DFT results

a free-standing (211) film of 5 cation layers cut from antipolar orthorhombic (Pbca) ZrO2, indexed on a 10.1 × 5.3 × 5.1 Å cell, with 3 HF taken up on each face per 91 Å² cell by r²SCAN+rVV10 (remark: not checked against measurements) => mean bond distance for surface fluorine with 1 nearest-neighbour cation 2.02 Å, avg. Bader charge of surface F (1-fold cation-coordinated) -0.76 e, avg. bond length of surface F (CN = 2) 2.20 Å, average Bader charge of 2-fold coordinated surface F -0.78 e, avg. bond length of surface O (CN = 3) 2.15 Å, average Bader charge of 3-fold coordinated surface O -1.31 e
a free-standing (110) film of 4 cation layers cut from rutile (P42/mnm) GeO2, 2×1 cell, with 4 HF taken up on each face per 36 Å² cell by r²SCAN+rVV10 (remark: not checked against measurements) => mean bond distance for surface fluorine with 1 nearest-neighbour cation 1.81 Å, avg. Bader charge of surface F (1-fold cation-coordinated) -0.74 e, mean q$_{Bader}$ of FH at the surface (cation coordination number 0) -0.01 e, avg. bond length of surface O (CN = 3) 1.89 Å, average Bader charge of 3-fold coordinated surface O -1.29 e, mean d(M–OH) for surface OH bonded to 2 cations 1.89 Å